DFT results

ωB97X-D3(BJ) gives gaseous GaH3(SMe2)⁺ (doublet, in loosely held pieces, cation of: (dimethyl sulfide)trihydridogallium) (remark: DFT may falsely share the charge between the ion's pieces) a Hirshfeld charge on the Ga atom of 0.54 e and a Hirshfeld spin population on the Ga atom of 0.27. ωB97X-D3(BJ) gives gaseous GaMe2(OCH2CF3)⁺ (doublet, cation of: dimethyl(2,2,2-trifluoroethoxo)gallium) a Hirshfeld charge on the Ga atom of 0.65 e, a least positive Hirshfeld charge on one methyl ligand of 0.07 e, a most positive Hirshfeld charge on one methyl ligand of 0.26 e, a Hirshfeld charge on the 2,2,2-trifluoroethoxo ligand of 0.03 e, a Hirshfeld spin population on the Ga atom of 0.13 and a lowest Hirshfeld spin population on one methyl ligand of 0.13. ωB97X-D3(BJ) gives gaseous GaH2(NHMe) (name: dihydrido(methylamido)gallium) a Hirshfeld charge on the Ga atom of 0.42 e, a Hirshfeld charge on each lone H on the central Ga of -0.12 e and a Hirshfeld charge on the methylamido ligand of -0.17 e. ωB97X-D3(BJ) gives gaseous GaMe3(OH2) (name: aquatrimethylgallium) a Hirshfeld charge on the Ga atom of 0.42 e, a least positive Hirshfeld charge on one methyl ligand of -0.21 e, a most positive Hirshfeld charge on one methyl ligand of -0.20 e and a Hirshfeld charge on the aqua ligand of 0.20 e. ωB97X-D3(BJ) predicts that gaseous Ga(OH2) (name: aquagallium) has a Hirshfeld charge on the Ga atom of -0.14 e, a Hirshfeld charge on the aqua ligand of 0.14 e, a Hirshfeld spin population on the Ga atom of 0.96 and a Hirshfeld spin population on the aqua ligand of 0.04. ωB97X-D3(BJ) gives gaseous GaMe(OSiH3)⁻ (singlet, anion of: methyl(siloxo)gallium) a Hirshfeld charge on the Ga atom of -0.05 e, a Hirshfeld charge on the methyl ligand of -0.37 e and a Hirshfeld charge on the siloxo ligand of -0.57 e. ωB97X-D3(BJ) predicts that gaseous GaMe3(C2H4)⁻ (doublet, anion of: (ethylene)trimethylgallium) has a Hirshfeld charge on the Ga atom of 0.37 e, a Hirshfeld charge on each methyl ligand of -0.32 e, a Hirshfeld charge on the ethylene ligand of -0.41 e, a Hirshfeld spin population on the Ga atom of 0.08, a Hirshfeld spin population on each methyl ligand of 0.01 and a Hirshfeld spin population on the ethylene ligand of 0.88. ωB97X-D3(BJ) gives gaseous GaMe(NH2)⁻ (singlet, anion of: amido(methyl)gallium) a Hirshfeld charge on the Ga atom of -0.23 e, a Hirshfeld charge on the methyl ligand of -0.40 e and a Hirshfeld charge on the amido ligand of -0.37 e. ωB97X-D3(BJ) gives gaseous GaCl2(NHtBu) (name: (tert-butylamido)dichlorogallium) a Hirshfeld charge on the Ga atom of 0.52 e, a Hirshfeld charge on each Cl atom of -0.22 e and a Hirshfeld charge on the tert-butylamido ligand of -0.11 e. ωB97X-D3(BJ) predicts that gaseous GaH(NEtMe)⁻ (singlet, anion of: (ethylmethylamido)hydridogallium) has a Hirshfeld charge on the Ga atom of -0.25 e, a Hirshfeld charge on the lone H on the central Ga of -0.26 e and a Hirshfeld charge on the ethylmethylamido ligand of -0.49 e. ωB97X-D3(BJ) gives gaseous Ga(acac) (name: (acetylacetonato)gallium) a Hirshfeld charge on the Ga atom of 0.21 e and a Hirshfeld charge on the acetylacetonato ligand of -0.21 e. ωB97X-D3(BJ) gives gaseous GaCl(NEt2) (name: chloro(diethylamido)gallium) a Hirshfeld charge on the Ga atom of 0.36 e, a Hirshfeld charge on the Cl atom of -0.25 e, a Hirshfeld charge on the diethylamido ligand of -0.12 e, a Hirshfeld spin population on the Ga atom of 0.72, a Hirshfeld spin population on the Cl atom of 0.13 and a Hirshfeld spin population on the diethylamido ligand of 0.15. ωB97X-D3(BJ) predicts that gaseous GaCl2⁻ (singlet, anion of: gallium dichloride) has a Hirshfeld charge on the Ga atom of -0.05 e and a Hirshfeld charge on each Cl atom of -0.47 e. ωB97X-D3(BJ) predicts that gaseous GaMe2Et (name: ethyldimethylgallium) has a Hirshfeld charge on the Ga atom of 0.52 e, a Hirshfeld charge on each methyl ligand of -0.17 e and a Hirshfeld charge on the ethyl ligand of -0.16 e. ωB97X-D3(BJ) gives gaseous GaCl(NMe2)2 (name: chlorobis(dimethylamido)gallium) a Hirshfeld charge on the Ga atom of 0.54 e, a Hirshfeld charge on the Cl atom of -0.24 e and a Hirshfeld charge on each dimethylamido ligand of -0.15 e. ωB97X-D3(BJ) predicts that gaseous Ga(EtCp)Me2 (name: (ethylcyclopentadienyl)dimethylgallium) has a Hirshfeld charge on the Ga atom of 0.47 e, a Hirshfeld charge on the ethylcyclopentadienyl ligand of -0.14 e, a least positive Hirshfeld charge on one methyl ligand of -0.17 e and a most positive Hirshfeld charge on one methyl ligand of -0.16 e. ωB97X-D3(BJ) predicts that gaseous GaH2(NMe2) (name: (dimethylamido)dihydridogallium) has a Hirshfeld charge on the Ga atom of 0.42 e, a Hirshfeld charge on each lone H on the central Ga of -0.12 e and a Hirshfeld charge on the dimethylamido ligand of -0.17 e. ωB97X-D3(BJ) gives gaseous GaF3(NHMe2)⁻ (doublet, in loosely held pieces, anion of: (dimethylamine)trifluorogallium) a Hirshfeld charge on the Ga atom of 0.27 e, a least positive Hirshfeld charge on one F atom of -0.39 e, a most positive Hirshfeld charge on one F atom of -0.37 e, a Hirshfeld spin population on the Ga atom of 0.79 and a Hirshfeld spin population on each F atom of 0.07. ωB97X-D3(BJ) predicts that gaseous Ga(acac)2 (name: bis(acetylacetonato)gallium) has a Hirshfeld charge on the Ga atom of 0.63 e, a least positive Hirshfeld charge on one acetylacetonato ligand of -0.62 e, a most positive Hirshfeld charge on one acetylacetonato ligand of -0.01 e, a Hirshfeld spin population on the Ga atom of 0.02, a lowest Hirshfeld spin population on one acetylacetonato ligand of 0.00 and a highest Hirshfeld spin population on one acetylacetonato ligand of 0.98. ωB97X-D3(BJ) gives gaseous GaH2(NH3)⁺ (singlet, cation of: amminedihydridogallium) a Hirshfeld charge on the Ga atom of 0.68 e, a Hirshfeld charge on each lone H on the central Ga of -0.05 e and a Hirshfeld charge on the ammine ligand of 0.43 e. ωB97X-D3(BJ) predicts that gaseous GaMe2(OH2)⁺ (singlet, cation of: aquadimethylgallium) has a Hirshfeld charge on the Ga atom of 0.70 e, a Hirshfeld charge on each methyl ligand of -0.01 e and a Hirshfeld charge on the aqua ligand of 0.33 e. ωB97X-D3(BJ) gives gaseous GaMe2(OAc)⁻ (doublet, rearranged, anion of: (acetato)dimethylgallium) (remark: the ion is at best metastable) a Hirshfeld charge on the Ga atom of 0.18 e and a Hirshfeld spin population on the Ga atom of 0.70. ωB97X-D3(BJ) gives gaseous Ga(SH)3⁻ (doublet, anion of: tris(sulfanyl)gallium) a Hirshfeld charge on the Ga atom of 0.04 e, a Hirshfeld charge on each sulfanyl ligand of -0.35 e, a Hirshfeld spin population on the Ga atom of 0.64 and a Hirshfeld spin population on each sulfanyl ligand of 0.12. ωB97X-D3(BJ) gives gaseous Ga(NMe2)2⁺ (singlet, cation of: bis(dimethylamido)gallium) a Hirshfeld charge on the Ga atom of 0.79 e and a Hirshfeld charge on each dimethylamido ligand of 0.10 e. ωB97X-D3(BJ) predicts that gaseous GaH2(SiMe3)⁻ (doublet, anion of: dihydrido(trimethylsilyl)gallium) has a Hirshfeld charge on the Ga atom of -0.20 e, a Hirshfeld charge on each lone H on the central Ga of -0.21 e, a Hirshfeld charge on the trimethylsilyl ligand of -0.37 e, a Hirshfeld spin population on the Ga atom of 0.74, a Hirshfeld spin population on each lone H on the central Ga of 0.04 and a Hirshfeld spin population on the trimethylsilyl ligand of 0.19. ωB97X-D3(BJ) gives gaseous GaMe(NH2) (name: amido(methyl)gallium) a Hirshfeld charge on the Ga atom of 0.33 e, a Hirshfeld charge on the methyl ligand of -0.14 e, a Hirshfeld charge on the amido ligand of -0.19 e, a Hirshfeld spin population on the Ga atom of 0.76, a Hirshfeld spin population on the methyl ligand of 0.17 and a Hirshfeld spin population on the amido ligand of 0.08. ωB97X-D3(BJ) gives gaseous GaFCl⁻ (singlet, anion of: chlorofluorogallium) a Hirshfeld charge on the Ga atom of -0.06 e, a Hirshfeld charge on the F atom of -0.44 e and a Hirshfeld charge on the Cl atom of -0.50 e. ωB97X-D3(BJ) gives gaseous Ga(NCO)3⁻ (doublet, anion of: tris(isocyanato)gallium) a Hirshfeld charge on the Ga atom of 0.43 e, a Hirshfeld charge on each isocyanato ligand of -0.48 e, a Hirshfeld spin population on the Ga atom of 0.71 and a Hirshfeld spin population on each isocyanato ligand of 0.10. ωB97X-D3(BJ) predicts that gaseous GaMe(NHtBu)⁺ (singlet, cation of: (tert-butylamido)(methyl)gallium) has a Hirshfeld charge on the Ga atom of 0.77 e, a Hirshfeld charge on the methyl ligand of 0.07 e and a Hirshfeld charge on the tert-butylamido ligand of 0.16 e. ωB97X-D3(BJ) predicts that gaseous GaMe2(vinyl)⁻ (doublet, anion of: dimethyl(vinyl)gallium) (remark: the ion is at best metastable) has a Hirshfeld charge on the Ga atom of 0.07 e, a Hirshfeld charge on each methyl ligand of -0.33 e, a Hirshfeld charge on the vinyl ligand of -0.41 e, a Hirshfeld spin population on the Ga atom of 0.70, a Hirshfeld spin population on each methyl ligand of 0.08 and a Hirshfeld spin population on the vinyl ligand of 0.13. ωB97X-D3(BJ) gives gaseous Ga(OMe)3⁺ (doublet, rearranged, cation of: trimethoxogallium) a Hirshfeld charge on the Ga atom of 0.83 e and a Hirshfeld spin population on the Ga atom of 0.04. ωB97X-D3(BJ) predicts that gaseous GaMe2I (name: iododimethylgallium) has a Hirshfeld charge on the Ga atom of 0.48 e, a Hirshfeld charge on each methyl ligand of -0.13 e and a Hirshfeld charge on the I atom of -0.21 e.